Computed values

Q: What does r2SCAN give for monoclinic NaK₃C₄N₄ (Pm, #6)?
A: The mass density is 0.947 g cm⁻³, the average distance from each atom to its closest neighbor is 1.675 Å, the cell parameter a is 8.969 Å, the b is 4.733 Å, the cell parameter along the c axis is 10.10 Å and the lattice angle β of the conventional cell is 92.86 deg.

Task: estimate the r2SCAN result for fluorite TiO₂.
Answer: mass density 4.816 g cm⁻³, average distance from each atom to its closest neighbor 2.076 Å, cell parameter a 4.794 Å and ⟨dNN⟩ (Ti site, 8-fold coordination) 2.076 Å
Experiment gives TiO2 (rutile, P42/mnm) a density of 4.25 g/cm³.

Task: estimate the HSE06 result for orthorhombic TaCs₃Te₂Po₂ (Fmm2, #42).
Answer: mass density 5.064 g cm⁻³, average distance from each atom to its closest neighbor 3.082 Å, cell parameter a 11.84 Å, b 14.51 Å, cell parameter along the c axis 9.565 Å and mean first-shell distance at the Te site 2.596 Å

Q: What does r2SCAN give for rhombohedral CuRu₄Ti₃ (R-3m, #166)?
A: The mass density is 9.114 g cm⁻³, the average distance from each atom to its closest neighbor is 2.576 Å, the cell parameter a is 4.297 Å, the cell parameter along the c axis is 20.90 Å and the ⟨dNN⟩ (Cu site, 8-fold coordination) is 2.645 Å.

Q: What does PBEsol give for VNb3CN3 (P3m1)?
A: The mass density is 7.759 g cm⁻³, the average distance from each atom to its closest neighbor is 2.168 Å, the cell parameter a is 2.913 Å, the cell parameter along the c axis is 11.17 Å and the ⟨dNN⟩ (Nb site, 6-fold coordination) is 2.208 Å.

Task: estimate the r2SCAN result for monoclinic ZnHg₂CdTeS₃ (Cm, #8).
Answer: mass density 6.329 g cm⁻³, average distance from each atom to its closest neighbor 2.492 Å, cell parameter a 14.17 Å, b 4.177 Å, cell parameter along the c axis 7.226 Å and lattice angle β of the conventional cell 99.96 deg

Q: What does r2SCAN give for Al4AsS3 (I4/mmm)?
A: The mass density is 3.345 g cm⁻³, the average distance from each atom to its closest neighbor is 2.584 Å, the cell parameter a is 5.177 Å, the cell parameter along the c axis is 10.34 Å and the average bond length from Al to its 6 closest atoms is 2.587 Å.

Q: What does r2SCAN give for hexagonal AlZnV₄C₂ (P-6m2, #187)?
A: The mass density is 5.609 g cm⁻³, the average distance from each atom to its closest neighbor is 2.182 Å, the cell parameter a is 2.897 Å, the cell parameter along the c axis is 13.04 Å and the ⟨dNN⟩ (Zn site, 12-fold coordination) is 2.813 Å.

Q: What does HSE06 give for monoclinic CrK₂OCl₅ (Cm, #8)?
A: The mass density is 2.134 g cm⁻³, the average distance from each atom to its closest neighbor is 2.322 Å, the cell parameter a is 7.587 Å, the b is 12.88 Å, the cell parameter along the c axis is 5.996 Å and the lattice angle β of the conventional cell is 120.8 deg.

Task: estimate the r2SCAN result for VMn2 (C2/m) (remark: doubtful).
Answer: mass density 6.318 g cm⁻³, average distance from each atom to its closest neighbor 2.553 Å, cell parameter a 9.100 Å, b 4.254 Å, cell parameter along the c axis 5.249 Å and lattice angle β of the conventional cell 123.7 deg

Q: What does r2SCAN give for tetragonal AlAuSe₂ (I-42d, #122)?
A: The mass density is 6.547 g cm⁻³, the average distance from each atom to its closest neighbor is 2.458 Å, the cell parameter a is 5.897 Å, the cell parameter along the c axis is 11.14 Å and the ⟨dNN⟩ (Au site, 4-fold coordination) is 2.619 Å.

Task: estimate the r2SCAN result for orthorhombic Ni₃PdCr₂P₃ (Amm2, #38).
Answer: mass density 7.348 g cm⁻³, average distance from each atom to its closest neighbor 2.294 Å, cell parameter a 3.538 Å, b 10.41 Å, cell parameter along the c axis 5.885 Å and average bond length from Pd to its 11 closest atoms 2.642 Å

Q: What does r2SCAN+rVV10 give for monoclinic MoMgSe₄ (C2/c, #15)?
A: The mass density is 4.930 g cm⁻³, the average distance from each atom to its closest neighbor is 2.442 Å, the cell parameter a is 7.422 Å, the b is 15.49 Å, the cell parameter along the c axis is 6.228 Å and the lattice angle β of the conventional cell is 124.9 deg.

Q: What does r2SCAN give for hexagonal CaBaOS (P6₃mc, #186)?
A: The mass density is 3.605 g cm⁻³, the average distance from each atom to its closest neighbor is 2.409 Å, the cell parameter a is 4.297 Å, the cell parameter along the c axis is 12.99 Å and the mean first-shell distance at the Ca site is 2.137 Å.

Task: estimate the r2SCAN result for NiSnGe (F-43m).
Answer: mass density 7.818 g cm⁻³, average distance from each atom to its closest neighbor 2.584 Å, cell parameter a 5.967 Å and ⟨dNN⟩ (Sn site, 4-fold coordination) 2.584 Å

Q: What does PBEsol give for Bi5SbO8S (P1)?
A: The mass density is 8.261 g cm⁻³, the average distance from each atom to its closest neighbor is 2.162 Å, the cell parameter a is 6.757 Å, the b is 6.760 Å, the cell parameter along the c axis is 7.744 Å and the average bond length from Bi to its 5 closest atoms is 2.358 Å.